First-principles data

harmonic transition-state theory on RPBE//rev-vdW-DF2 gives the reaction Mo((CH3)3CN)2Cl2* + Al(CH3)3* → Mo((CH3)3CN)2Cl* + Al(CH3)3Cl* on Mo(110) (remark: only an estimate, as no saddle converged) a log10 of the forward rate constant in s⁻¹ at 200 °C, per site at unit coverages of -2.3, a log10 of the forward rate constant in s⁻¹ at 300 °C, per site at unit coverages of 0.3 and a log10 of the forward rate constant in s⁻¹ at 400 °C, per site at unit coverages of 2.2.
harmonic transition-state theory on r²SCAN+rVV10//rev-vdW-DF2 gives the reaction Ru(tmm)* + O* → Ru* + CH2C(CH2)CH2O* on Ru(10-11) (tmm: trimethylenemethane) (remark: the same calculation in rev-vdW-DF2 missed its lab check on barriers; the saddle is only one stage's, and another may be higher; DFT didn't follow the whole path) a log10 of the forward rate constant in s⁻¹ at 200 °C, per site at unit coverages of -12.3, a log10 of the forward rate constant in s⁻¹ at 300 °C, per site at unit coverages of -7.8, a log10 of the forward rate constant in s⁻¹ at 400 °C, per site at unit coverages of -4.6 and a base-10 logarithm of the per-site reverse rate constant in s⁻¹ at 300 °C and unit coverages of 2.3.